- a 6-layer stack of WSe2 in AbA CaC BcB CaC AbA BcB stacking, sites lettered from the bottom, anions in capitals: optB86b-vdW (remark: not checked against measurements) site-averaged electrostatic potential difference φ_2 − φ_1 (layers indexed bottom to top) 58.9 mV, site-averaged electrostatic potential difference φ_3 − φ_2 (layers indexed bottom to top) 50.0 mV, site-averaged electrostatic potential difference φ_4 − φ_3 (layers indexed bottom to top) -49.8 mV, site-averaged electrostatic potential difference φ_5 − φ_4 (layers indexed bottom to top) -51.2 mV, site-averaged electrostatic potential difference φ_6 − φ_5 (layers indexed bottom to top) -58.8 mV
- 5-layer stack of H-MoTe2 in AbA BcB CaC AbA CaC stacking, sites labeled bottom to top, uppercase for anions and lowercase for cations: HSE06 on r2SCAN+rVV10 geometries (remark: not checked against measurements) site-averaged electrostatic potential difference φ_2 − φ_1 (layers indexed bottom to top) -43.8 mV, site-averaged electrostatic potential difference φ_3 − φ_2 (layers indexed bottom to top) -53.7 mV, site-averaged electrostatic potential difference φ_4 − φ_3 (layers indexed bottom to top) -51.2 mV, site-averaged electrostatic potential difference φ_5 − φ_4 (layers indexed bottom to top) 41.0 mV